DFT results

Li2TlGaTe4 (I-4, #82) | PBEsol (remark: without LO-TO splitting) | top zone-centre optical mode: 343 cm⁻¹
RbY2TlTe4 (P-6m2, #187) | r2SCAN (remark: without LO-TO splitting) | top zone-centre optical mode: 192 cm⁻¹
ScZr2Si (I-4m2, #119), constrained to the ScZr2Al lattice | PET-OMAD-S (machine-learned potential) (remark: without LO-TO splitting) | top zone-centre optical mode: 240 cm⁻¹
TiRh2Al3 (P4/mmm), -0.75% biaxial strain in the (001) plane | r2SCAN (remark: without LO-TO splitting) | top zone-centre optical mode: 393 cm⁻¹
Cd3STe2 (Imm2, #44), (001)-plane biaxial strain: -3% | HSE06 (remark: without LO-TO splitting) | top zone-centre optical mode: 264 cm⁻¹
NiSnSeS2 (C2/m, #12) | rVV10 (remark: without LO-TO splitting) | top zone-centre optical mode: 356 cm⁻¹
HfSc3In4 (I4/mmm) | SevenNet-l3i5 (machine-learned potential) (remark: without LO-TO splitting) | top zone-centre optical mode: 204 cm⁻¹
NbV3Ni8 (Immm, #71), (001)-plane biaxial strain: +0.5% | CHGNet 0.3.0 (machine-learned potential) (remark: without LO-TO splitting) | top zone-centre optical mode: 248 cm⁻¹
ordered Si1.5Ge0.5C3 (Cm, #8), (100)-plane biaxial strain: -0.75% | HSE06 (remark: without LO-TO splitting) | top zone-centre optical mode: 1007 cm⁻¹
RbAgO2 (C2/c, #15) | PBEsol (remark: without LO-TO splitting) | top zone-centre optical mode: 590 cm⁻¹
RbKPtH2 (R3m) | PBEsol (remark: without LO-TO splitting) | top zone-centre optical mode: 2040 cm⁻¹
WAu5 (Cmmm) | PET-OMAD-S (machine-learned potential) (remark: without LO-TO splitting) | top zone-centre optical mode: 152 cm⁻¹